DFT results

a-In-Zn-O (In:Zn = 2:1) containing an O_i defect, charge -2, as an oxide ion, with O bonded to In at 2.11 Å, In at 2.19 Å, In at 2.24 Å, In at 2.30 Å / DFT (r2SCAN) (remark: a learned potential made the glass) / highest harmonic wavenumber of the defect's atoms, with the host held 560 cm-1 / Bader charge of that O -1.29 e
F interstitial in amorphous In-Ga-Zn-O (In:Ga:Zn = 5:1:3), charge -1, as a fluoride ion, with F bonded to Ga at 1.99 Å, In at 2.21 Å / DFT (r2SCAN) (remark: a learned potential made the glass) / highest harmonic wavenumber of the defect's atoms, with the host held 390 cm-1 / Bader charge of that F -0.81 e
one added water molecule (whole or as two hydroxyls) in amorphous In-Ga oxide (In:Ga = 2:1), charge 0, as two hydroxyls, with O bonded to In at 2.16 Å, In at 2.20 Å, In at 2.46 Å, and O bonded to Ga at 2.07 Å, Ga at 2.09 Å, In at 2.38 Å / DFT (r2SCAN) (remark: a learned potential made the glass) / highest harmonic wavenumber of the defect's atoms, with the host held 3729 cm-1 / mean Bader charge of that O -1.27 e
one absorbed water molecule (undissociated or split into a hydroxyl pair) in amorphous InGaZnO4 at a reduced mass density of 5.24 g/cm³, charge 0, as two hydroxyls, with O bonded to In at 2.06 Å, In at 2.09 Å, and O bonded to Zn at 2.02 Å, In at 2.33 Å, In at 2.38 Å / DFT (r2SCAN) (remark: a learned potential made the glass) / highest harmonic wavenumber of the defect's atoms, with the host held 3759 cm-1 / mean Bader charge of that O -1.27 e